Calculated properties

Q: What does B2GP-PLYP-D3(BJ)//ωB97X-D3(BJ) give for gaseous AlMe(NMe2)2 (name: bis(dimethylamido)(methyl)aluminium) (remark: not checked against measurements; the ion is at best metastable)?
A: The adiabatic EA is -0.30 eV and the vertical detachment energy of the anion is 0.60 eV.

Task: estimate the ωB97M-V//ωB97X-D3(BJ) result for gaseous Ni(MeCp)2 (name: bis(methylcyclopentadienyl)nickel) (remark: not checked against measurements).
Answer: adiabatic EA 0.58 eV

Task: estimate the ωB97M-V//ωB97X-D3(BJ) result for gaseous VI4 (name: vanadium tetraiodide) (remark: not checked against measurements; unsure, as CCSD(T) disagrees).
Answer: adiabatic EA 4.50 eV

Q: What does r²SCAN-D4//ωB97X-D3(BJ) give for gaseous VS (name: vanadium monosulfide) (remark: not checked against measurements; a ground state's spin is unsure)?
A: The adiabatic EA is 1.11 eV and the vertical detachment energy of the anion is 1.13 eV.

Task: estimate the r²SCAN-D4//ωB97X-D3(BJ) result for gaseous IrCp(py) (name: (cyclopentadienyl)(pyridine)iridium) (remark: not checked against measurements; the ion is at best metastable; a dipole-bound anion wouldn't show in this basis).
Answer: adiabatic electron affinity (AEA) for forming the rearranged anion 0.24 eV

Q: What does r²SCAN-D4//ωB97X-D3(BJ) give for gaseous ZnEt2(NCMe) (name: (acetonitrile)diethylzinc) (remark: not checked against measurements; the ion is at best metastable; a dipole-bound anion wouldn't show in this basis)?
A: The adiabatic EA is 0.18 eV.

Q: What does PBE0-D3(BJ)//ωB97X-D3(BJ) give for gaseous GeMe(NH2) (name: amido(methyl)germanium) (remark: not checked against measurements; more diffuse functions might bind the anion more; the ion is at best metastable)?
A: The adiabatic EA is 0.02 eV and the vertical detachment energy of the anion is 0.27 eV.

Task: estimate the ωB97M-V//ωB97X-D3(BJ) result for gaseous Ni(CO)3(PF3) (name: tricarbonyl(trifluorophosphine)nickel) (remark: not checked against measurements).
Answer: adiabatic EA 0.13 eV and vertical detachment energy of the anion 2.62 eV

Q: What does ωB97M-V//ωB97X-D3(BJ) give for gaseous CoI (name: cobalt monoiodide) (remark: not checked against measurements; a ground state's spin is unsure)?
A: The adiabatic EA is 1.44 eV.

Task: estimate the CCSD(T)//ωB97X-D3(BJ) result for gaseous Rh(O2CH) (name: (formato)rhodium) (remark: not checked against measurements; a ground state's spin is unsure).
Answer: adiabatic EA 1.09 eV and vertical detachment energy of the anion 1.48 eV

Q: What does ωB97M-V//ωB97X-D3(BJ) give for gaseous AlCl(dmae) (name: chloro(2-dimethylaminoethoxo)aluminium) (remark: not checked against measurements)?
A: The adiabatic EA is 1.21 eV.

Task: estimate the B2GP-PLYP-D3(BJ)//ωB97X-D3(BJ) result for gaseous TiCpCl (name: chloro(cyclopentadienyl)titanium) (remark: not checked against measurements; a ground state's spin is unsure).
Answer: adiabatic EA 0.53 eV and vertical detachment energy of the anion 0.56 eV